r2SCAN meta-GGA predicts that a neutral vacancy on the Ga sublattice in a sheet of GaSe (gallium selenide) (36-atom cell) has a calculated widest gap near the Fermi level of 1.134 eV and a calculated gap between filled and empty levels of 0.000 eV.
DFT (PBEsol) predicts that the (11-20) facet of PdNiSi4 (#166) (7.9 Å film) has a surface energy of 1.08 J/m2.
DFT-LDA predicts that a sheet of BN has an ionization potential of 6.08 eV.
r2SCAN meta-GGA gives Ca4GeN4 (P21/c) (remark: doubtful: it includes the strain energy of another functional's geometry) a formation energy of -0.99 eV/atom.
DFT-LDA predicts that the (100) facet of β-gallium oxide (5.9 Å film) has an ionization potential of 7.34 eV.
r2SCAN meta-GGA predicts that ThHf3Pd12 (#164) has a density of states within about 0.4 eV of the Fermi level of 0.170 states/eV per atom and an energy of mixing from ThPd3 and HfPd3 in the P63/mmc structure of 22.30 meV/atom.
DFT (PBEsol) gives the (010) surface of Rh2Sn (Pnma) (6.3 Å film) a mean distance to the nearest neighbour of 2.619 Å, a distance between the film's outermost nuclei of 4.468 Å and a shortest distance between two atoms of 2.569 Å.
When Ag (Fm-3m) is measured, the mean surface energy is 1.14 J/m² (crystal-vapor). DFT (PBE) gives the (10-10) surface of hcp Ag (P63/mmc) (12.3 Å film) (remark: doubtful: it includes the strain energy of another functional's geometry) a surface energy of 0.76 J/m2.
SevenNet-0 (machine-learned potential) predicts that Co3Au (Pm-3m) has a shear modulus (Hill average) of 60.79 GPa, a Young's modulus (Hill average) of 166.1 GPa, a highest zone-centre vibration of the computed cell of 174.8 cm⁻¹, an energy of mixing from Au and Co in the Fm-3m structure of 214.9 meV/atom, a Poisson's ratio (Hill average) of 0.366 and a longitudinal speed of sound in a polycrystal of 4.862 km/s.
DFT-LDA gives RuCoNiCu (#119) (remark: doubtful: it includes the strain energy of another functional's geometry) a formation energy of 0.20 eV/atom.
HSEsol gives Li4Cd2SnGeS8 (#6) a calculated band gap of 3.18 eV.
HSE06 hybrid DFT gives the (11-20) facet of RbTlSnF6 (#156) (9.3 Å film) an electron affinity of 2.47 eV.
r2SCAN+rVV10 gives TiNbCN (#12) a density of states within about 0.2 eV of the Fermi level of 0.352 states/eV per atom.
DFT (PBEsol) gives a neutral vacancy on the Mg sublattice (site 1 of 2) in Mg2TaMoO6 (#146) (40-atom cell) (remark: not the ground state; doubtful: the moment doesn't fit the electron count, so bands are partly filled on this k-mesh) a net spin moment of the cell of 8.37 μB and a largest spin moment on one atom of 1.987 μB.
DFT (PBE) gives the (11-20) facet of CoAg (#166) (9.5 Å film) a density of states within about 0.2 eV of the Fermi level of 1.093 states/eV per atom, a spin polarisation near the Fermi level of -69.44 % and a largest spin moment on one atom of 1.877 μB.
DFT (PBE) predicts that the (101) facet of PdPb2 (#140) (9.1 Å film) has a mean distance to the nearest neighbour of 2.881 Å, a distance between the film's outermost nuclei of 7.366 Å and a shortest distance between two atoms of 2.788 Å.